Compound & Symmetry & Method & Site magnetic moment (max.) [μB] & μ$_{0M}$ [T] & Modulus of the electron spin polarization P(E$_F$) [%] & Energy change from FM to the most stable non-FM ordering [meV per magnetic atom] \\
\hline
Ga$_4$Ag$_4$Sr$_3$ & Immm & r2SCAN & 0.06 & 0.00 & 0.00 & -6 \\